Calculated properties

Within r2SCAN, TbScGeSiH2 [Amm2, #38] is found to have a G-modulus of 55 GPa and a modulus of elasticity in tension of 138 GPa.
Within strained cells' stresses (r2SCAN), Hg3Zn4Se7 [P6_3, #173] (temperature: 900, bands: hse06, carriers: electrons, doping: 19) is found to have a longitudinal elastic stiffness given to AMSET of 86 GPa.
Pd3SnO8 [P2_1/c, #14] was studied in r2SCAN, where its bulk modulus K equals 198 GPa.
Within r2SCAN, the (0001) surface of NaC6 [R-3m] is found to have a workfunction of 2.91 eV.